DFT results

According to PBEsol, LaFeO3 (lanthanum iron oxide) in Pm-3m (at 20 GPa) has a magnetic moment of 0.49 Bohr magnetons per atom. In experiments on LaFeO3 (orthorhombic perovskite, Pnma) at ambient pressure, the saturation moment per atom is 0.0088 μB (single crystal, in a saturating field, weak ferromagnetic moment of canted antiferromagnet, bulk).
According to HSE06, VSn2S6 in P-3m1 (at 3 GPa) has a magnetic moment of 0.11 Bohr magnetons per atom.
At the r²SCAN level, CoZnCr4O8 in F-43m shows a magnetic moment of 0.64 Bohr magnetons per atom.
At the RPBE level, Nb3VSe8 in P3m1 shows a magnetic moment of 0.10 Bohr magnetons per atom.
According to PBE+U, Eu3Co7Ni2Ga6 in Amm2 has a magnetic moment of 0.89 Bohr magnetons per atom.
According to PBEsol, hcp cobalt metal in P63/mmc has a magnetic moment of 1.55 Bohr magnetons per atom. In the lab, it shows a saturation moment per atom of 1.8 μB (saturation magnetization).
At the vdW-DF2 level, tetragonal rutile vanadium(IV) oxide shows a magnetic moment of 0.33 Bohr magnetons per atom.
According to PBEsol, Mg4VN4 in P-43m (-2.4% isotropic strain within the (110) plane) has a magnetic moment of 0.11 Bohr magnetons per atom.
According to r²SCAN, Fe3PO4F3 in R3 has a magnetic moment of 0.00 Bohr magnetons per atom.
At the rVV10 level, siderite (iron(II) carbonate) in R-3c (↑↓↑↓ spin stacking of (0001) planes) shows a magnetic moment of 0.00 Bohr magnetons per atom.
According to PBEsol, CaMnPBr in Pmm2 (on the lattice of CaMnAsBr) has a magnetic moment of 1.23 Bohr magnetons per atom.
At the r²SCAN level, NiPd in R-3m shows a magnetic moment of 0.57 Bohr magnetons per atom.